OH adsorbed on bare α-Al2O3(0001), coverage 0.73 per nm², intact | ωB97M-V//r2SCAN+rVV10 (remark: not checked against measurements) | binding energy to the surface (negative if bound) -1.48 eV
Pt(MeCp)Me3 adsorbed on Si(100)-(2×1), with one H on each dimer atom, adsorbed as the whole molecule, 0.85 per square nanometre | HSE06-D3//r2SCAN+rVV10 (remark: not checked against measurements) | binding energy to the surface (negative if bound) -0.68 eV
cyclo[C(CHCH2)CHCHCHCHCH] surface species on molybdenum (111) | optB88-vdW//rev-vdW-DF2 (remark: the same calculation in rev-vdW-DF2 missed its lab check) | ΔE_ads (negative for stable adsorption) -2.96 eV | E_f (vs. CH4(g), H2(g)) 5.82 eV
Al(CH3)F2/W(110) adsorption system | RPBE//rev-vdW-DF2 (remark: the same calculation in rev-vdW-DF2 missed its lab check; some starts fell apart, so it may be short-lived) | ΔE_ads (negative for stable adsorption) -1.11 eV | formation energy w.r.t. Al(s) + CH4(g) + HF(g) + H2(g) -2.99 eV
SiCl2 on am-SiO2 with a surface OH concentration of 4.1×10¹⁴ cm⁻², adsorbed as the whole molecule, 0.69 per square nanometre | HSE06-D3//r2SCAN+rVV10 (remark: the same calculation in r2SCAN+rVV10 missed its lab check; one small patch, and a learned potential made the glass; the surface is metastable, as it has a lower form; at best metastable, as a reacted form is lower in r2SCAN+rVV10) | binding energy to the surface (negative if bound) -1.07 eV
pyridine adsorbed on hydroxylated monoclinic HfO2(-111), with 2.3 terminal OH, 2.3 bridging OH and 2.3 H2O per nm², adsorbed as the whole molecule, 0.76 per square nanometre | RPBE-D3//r2SCAN+rVV10 (remark: not checked against measurements) | binding energy to the surface (negative if bound) -1.03 eV
AlH3/Ru(0001) adsorption system | optB88-vdW//rev-vdW-DF2 (remark: the same calculation in rev-vdW-DF2 missed its lab check) | ΔE_ads (negative for stable adsorption) -3.53 eV | formation energy using bulk aluminum and the gas-phase H2 molecule as references -2.32 eV
NO adsorbed on Si-terminated CoSi2(111) precovered with 2.7 O per nm², 1.12 nm² surface supercell | RPBE//rev-vdW-DF2 (remark: the same calculation in rev-vdW-DF2 missed its lab check on clean surfaces; the surface itself rearranges) | ΔE_ads (negative for stable adsorption) -1.54 eV | adsorption energy difference from the bare surface (positive if weaker) -0.51 eV
CO2* on O-precovered Ir(111), 5.8 O nm⁻², 1.03 nm² surface supercell | RPBE//rev-vdW-DF2 (remark: the same calculation in rev-vdW-DF2 missed its lab check on clean surfaces) | ΔE_ads (negative for stable adsorption) 0.15 eV | adsorption energy difference from the bare surface (positive if weaker) 0.04 eV
adsorbed AlH2(CH3) on Al-terminated Al3Ta(110) | r2SCAN+rVV10//rev-vdW-DF2 (remark: the same calculation in rev-vdW-DF2 missed its lab check) | ΔE_ads (negative for stable adsorption) -2.46 eV | energy of formation from Al(s), CH4(g) and H2(g) -0.71 eV
Sn(tBu)(NMe2)3 adsorbed on bare Cu(111), adsorbed as the whole molecule, 0.67 per square nanometre | rev-vdW-DF2 (remark: the same calculation in r2SCAN+rVV10 missed its lab check; partly dissociated, with a bond stretched by over 18%; at best metastable, as a reacted form is lower in r2SCAN+rVV10) | binding energy to the surface (negative if bound) -1.53 eV
acetic acid adsorbed on GaN(0001), with OH on three in four of the top Ga atoms and H2O on the rest, adsorbed as the whole molecule, 0.95 per square nanometre | rev-vdW-DF2//r2SCAN+rVV10 (remark: not checked against measurements; the slab has an unscreened polarization field; the surface is metastable, as it has a lower form) | binding energy to the surface (negative if bound) -0.77 eV
AlCl3/Ge(100)-(2×1)-H (one H bonded to each dimer atom), adsorbed as the whole molecule, 0.78 per square nanometre | r2SCAN+rVV10 (remark: not checked against measurements; counts from the monomer, though the vapour can be largely dimers) | binding energy to the surface (negative if bound) -0.87 eV
AlMe2(OiPr) adsorbed on TiN(111), with a full layer of O in the places of the next N, adsorbed as the whole molecule, 1.08 per square nanometre | rev-vdW-DF2 (remark: not checked against measurements; an idealized termination; counts from the monomer, though the vapour can be largely dimers; a bond of the surface opens) | binding energy to the surface (negative if bound) -1.88 eV
O2 on clean β-Si3N4(0001), adsorbed as the whole molecule, 0.67 per square nanometre | RPBE-D3//r2SCAN+rVV10 (remark: not checked against measurements; the surface is metastable, as it has a lower form; at best metastable, as a reacted form is lower in r2SCAN+rVV10) | binding energy to the surface (negative if bound) -0.96 eV
SiMe3(NMe2) adsorbed on bare rutile SnO2(110), adsorbed as the whole molecule, 0.78 per square nanometre | rev-vdW-DF2//r2SCAN+rVV10 (remark: not checked against measurements; depends on the slab's thickness; at best metastable, as a reacted form is lower in r2SCAN+rVV10) | binding energy to the surface (negative if bound) -1.44 eV